First-principles data

a-InGaZnO4 model prepared by cooling at 270 K/ps, O atom (bonded to 2 Ga and 1 Zn; 3.21 Å from the defect) at interstitial H (charge -1; as H on metal; nearest metals Zn at 1.6 Å, Zn at 1.8 Å, In at 2.7 Å, Zn at 3.2 Å and Zn at 3.6 Å) / LAK on r²SCAN geometries (remark: such values missed their lab check; a learned potential made the glass; the structure isn't a minimum in HSE06; usually not the lowest form at this charge) / quadrupole coupling C_Q of ¹⁷O 4.25 MHz